Q: What does r2SCAN+rVV10 give for a free-standing (101) slab of tetragonal (P42/nmc) Hf0.5Zr0.5O2 with 5 cation layers (layered order with alternate Hf and Zr planes, 3.6 × 3.6 × 5.2 Å reference cell for indices, +1.5% biaxial lattice strain, no surface passivation) (remark: not checked against measurements; it may have no barrier to the lower form; only metastable)?
A: The surface stress f_xx (x along the 7.27 Å cell edge, tensile > 0) is 2.81 N/m, the surface stress component perpendicular to the 7.27 Å axis (positive in tension) is 2.54 N/m and the unsigned shear surface stress along the cell's 7.27 Å side is 1.77 N/m.